We ran PET-OMAD-S (machine-learned potential) on Ge2Hf3N8Si [Pm] (remark: doubtful: the cell and its end members may not have kept one structure) and found that its GeSi2N4–GeHf2N4 mixing energy (Pm endmembers as reference) is 27.83 meV atom⁻¹.